First-principles data

formula; system; theory; remark; result
amorphous In-Ga oxide (In:Ga = 3:1); "O atom (bonded to 2 In and 1 Ga; 2.47 Å from the defect) at interstitial H (charge -1; as H on metal; nearest metals Ga at 1.7 Å, In at 1.7 Å, Ga at 2.6 Å, In at 2.9 Å and In at 3.4 Å)"; HSE06 on r²SCAN geometries; "such values missed their lab check; a learned potential made the glass; usually not the lowest form at this charge; includes a lasting rearrangement of the glass"; ¹⁷O quadrupole coupling C_Q (eQV_zz/h) 6.25 MHz
a-In–Ga–Zn–O with cation ratio In:Ga:Zn = 1:2:1; "O atom (bonded to 1 In and 2 Ga; 2.68 Å from the defect) at an O vacancy holding two H (charge 0; as two H on metals; the missing O was bonded to 1 In, 2 Ga and 1 Zn; nearest metals Zn at 1.9 Å, Ga at 2.0 Å, In at 2.2 Å, Ga at 3.0 Å and Ga at 3.2 Å)"; HSE06 on r²SCAN geometries; "such values missed their lab check; a learned potential made the glass; includes a lasting rearrangement of the glass"; ¹⁷O quadrupole coupling C_Q (eQV_zz/h) 5.61 MHz
a-In–Ga–Zn–O with cation ratio In:Ga:Zn = 2:2:1; "O atom (bonded to 2 In and 1 Ga; to 3 In and 1 Ga without the defect; 1.78 Å from the defect) at interstitial H (charge -1; as a hydroxyl; nearest metals In at 2.6 Å, In at 2.6 Å, In at 2.7 Å, Ga at 2.8 Å and In at 2.8 Å)"; LAK on r²SCAN geometries; "such values missed their lab check; a learned potential made the glass; it may ionize in a larger cell; metals trap two of the electrons, and in HSE06 such forms are almost never as stable as charge +1"; ¹⁷O quadrupole coupling C_Q (eQV_zz/h) 3.83 MHz
a-InGaZnO4 (low density, 5.53 g/cc); O atom (bonded to 2 In and 1 Zn at 1.96 to 2.07 Å), defect-free, quenched sample 8; r²SCAN with semicore states; "such values missed their lab check; a learned potential made the glass"; ¹⁷O quadrupole coupling C_Q (eQV_zz/h) 5.05 MHz
a-In–Ga–Zn–O with cation ratio In:Ga:Zn = 5:1:3; "O atom (bonded to 2 In and 1 Zn; 3.38 Å from the defect) at interstitial H (charge -1; as a hydroxyl; nearest metals In at 2.5 Å, In at 2.6 Å, In at 2.6 Å, In at 2.7 Å and Zn at 3.4 Å)"; LAK on r²SCAN geometries; "such values missed their lab check; a learned potential made the glass; it may ionize in a larger cell; metals trap two of the electrons, and in HSE06 such forms are almost never as stable as charge +1; includes a lasting rearrangement of the glass"; ¹⁷O quadrupole coupling C_Q (eQV_zz/h) 5.68 MHz
In2O3 (amorphous); "O atom (bonded to 4 In; 3.26 Å from the defect) (the lower in coupling of 2 such) at an O vacancy (charge +2; the missing O was bonded to 4 In; nearest metals In at 2.2 Å, In at 2.5 Å, In at 2.9 Å, In at 3.0 Å and In at 3.6 Å)"; r²SCAN; "such values missed their lab check; a learned potential made the glass"; "¹⁷O quadrupole coupling C_Q (eQV_zz/h) -2.95 MHz; electric field gradient asymmetry parameter 0.20"
a-In–Ga–Zn–O with cation ratio In:Ga:Zn = 2:1:3; "O atom (bonded to 1 In and 3 Zn; 2.69 Å from the defect) at an O vacancy holding one H (charge -1; as H on metal; the missing O was bonded to 2 In and 2 Zn; nearest metals Zn at 1.9 Å, In at 1.9 Å, Zn at 2.3 Å, In at 2.6 Å and Zn at 3.7 Å)"; r²SCAN; "such values missed their lab check; a learned potential made the glass; it may ionize in a larger cell; metals trap two of the electrons, and in HSE06 such forms are almost never as stable as charge +1"; "¹⁷O quadrupole coupling C_Q (eQV_zz/h) -1.99 MHz; electric field gradient asymmetry parameter 0.76"
a-In–Ga–Zn–O with cation ratio In:Ga:Zn = 5:1:6; "O atom (bonded to 2 In, 1 Ga and 1 Zn; 2.87 Å from the defect) at an O vacancy holding one H (charge +1; as H on metal; the missing O was bonded to 1 In, 1 Ga and 1 Zn; nearest metals Zn at 1.8 Å, Ga at 2.0 Å, In at 2.7 Å, Zn at 3.3 Å and Zn at 3.4 Å)"; r²SCAN; "such values missed their lab check; a learned potential made the glass"; "¹⁷O quadrupole coupling C_Q (eQV_zz/h) 2.70 MHz; electric field gradient asymmetry parameter 0.84"